DFT results

| formula | symmetry | system | method | result |
|---|---|---|---|---|
| MgZn2S3 | #44 | (010) surface, thickness t = 11.6 Å | DFT (PBEsol) | electron affinity 3.8 eV |
| Zr4IrGa | #97 | neutral vacancy on the Ir sublattice, pure-element reservoirs, 24-atom supercell | PET-OMAD-S (machine-learned potential) | defect formation enthalpy ΔHf 2.4 eV |